DFT results

| Formula | System | Functional | Remark | Defect transition level (+2/0) above EV of In0.5Ga0.5As [eV] |
|---|---|---|---|---|
| V_As–H pair near the Al2O3/In0.5Ga0.5As(001) heterointerface, cation-terminated substrate | 4.9 Å into the In0.5Ga0.5As from interface 1, the upper cation-terminated (001) face of In0.5Ga0.5As against Al2O3 | HISS | one site in one model; the same calculation in HSE06 missed its lab check | 0.52 |